* C₂H₃BF₄LiN (P2₁/c): r2SCAN+rVV10 bulk interlayer spacing 7.53 Å, shortest distance between atoms in adjacent layers 2.54 Å
* Al2Si4O11 (P-1): r2SCAN+rVV10 bulk interlayer spacing 9.20 Å, shortest distance between atoms in adjacent layers 2.93 Å
* PaCCl (C2/m): r2SCAN+rVV10 bulk interlayer spacing 9.21 Å, shortest distance between atoms in adjacent layers 3.60 Å
* C6H8ClCuN2 (C2/c): r2SCAN+rVV10 bulk interlayer spacing 8.26 Å, shortest distance between atoms in adjacent layers 2.19 Å
* mercury neptunium oxide Hg₂NpO₄ (P1̄): r2SCAN+rVV10 bulk interlayer spacing 3.66 Å, shortest distance between atoms in adjacent layers 2.78 Å
* C₄H₈ClCuOS (P2₁/c): r2SCAN+rVV10 bulk interlayer spacing 8.92 Å, shortest distance between atoms in adjacent layers 2.26 Å
* GaNH2 (P3m1): r2SCAN+rVV10 bulk interlayer spacing 4.64 Å, shortest distance between atoms in adjacent layers 2.31 Å
* ZnBrCl (Cmc2₁): r2SCAN+rVV10 bulk interlayer spacing 7.12 Å, shortest distance between atoms in adjacent layers 3.67 Å
* polonium sulfide (P1): r2SCAN+rVV10 bulk interlayer spacing 3.96 Å, shortest distance between atoms in adjacent layers 3.35 Å
* scandium telluride ScTe₅ (Cm): r2SCAN+rVV10 bulk interlayer spacing 8.51 Å, shortest distance between atoms in adjacent layers 3.75 Å
* Lu(OH)₂Cl (Pnma): r2SCAN+rVV10 bulk interlayer spacing 6.28 Å, shortest distance between atoms in adjacent layers 2.44 Å
* CdBrCl (R3m): r2SCAN+rVV10 bulk interlayer spacing 6.05 Å, shortest distance between atoms in adjacent layers 3.80 Å
* C4H6O4Zn (P21/c): r2SCAN+rVV10 bulk interlayer spacing 7.00 Å, shortest distance between atoms in adjacent layers 2.29 Å
* barium platinum phosphide Ba₆Pt₂P (C2/m): r2SCAN+rVV10 bulk interlayer spacing 7.62 Å, shortest distance between atoms in adjacent layers 4.98 Å
* CuC₆O₄N₈H₄ (P1̄): r2SCAN+rVV10 bulk interlayer spacing 5.93 Å, shortest distance between atoms in adjacent layers 2.58 Å
* LiPH₂Se₂ (C2/m): r2SCAN+rVV10 bulk interlayer spacing 6.16 Å, shortest distance between atoms in adjacent layers 2.46 Å
* Ca-Rh compound Ca₃Rh (Cmcm): r2SCAN+rVV10 bulk interlayer spacing 6.25 Å, shortest distance between atoms in adjacent layers 3.93 Å
* silver bismuth telluride Ag₂BiTe₃ (P2₁/m): r2SCAN+rVV10 bulk interlayer spacing 6.38 Å, shortest distance between atoms in adjacent layers 3.33 Å
* Pt(NO3)2 (P21/c): r2SCAN+rVV10 bulk interlayer spacing 4.50 Å, shortest distance between atoms in adjacent layers 2.74 Å
* ScPTe (Pmmn): r2SCAN+rVV10 bulk interlayer spacing 10.26 Å, shortest distance between atoms in adjacent layers 4.13 Å
* Ta2PdSe5 (Cmcm): r2SCAN+rVV10 bulk interlayer spacing 6.55 Å, shortest distance between atoms in adjacent layers 3.64 Å
* nickel palladium niobium telluride NiPdNbTe₃ (P2₁/m): r2SCAN+rVV10 bulk interlayer spacing 6.88 Å, shortest distance between atoms in adjacent layers 3.87 Å
* tin tantalum selenide SnTaSe₄ (C2/c): r2SCAN+rVV10 bulk interlayer spacing 7.83 Å, shortest distance between atoms in adjacent layers 3.58 Å
* InCl (Cmcm): r2SCAN+rVV10 bulk interlayer spacing 6.06 Å, shortest distance between atoms in adjacent layers 3.42 Å
* cobalt titanium selenide CoTiSe₄ (P2/m): r2SCAN+rVV10 bulk interlayer spacing 6.17 Å, shortest distance between atoms in adjacent layers 3.72 Å